crystal & symmetry & case & theory & result & observed \\
\hline
alpha-quartz GeO2 & P3121 & -1% uniaxial strain along [0001] & AM05 & strain energy per atom 0.389 meV per atom; longitudinal stress in uniaxial tension (+) or compression (−) -0.956 GPa & - \\
SiC & #156 & - & rVV10 & effective mass of electrons 0.37 m_e & SiC (alpha, wurtzite, P63mc): electron mass = 0.6 m_e (300 K) \\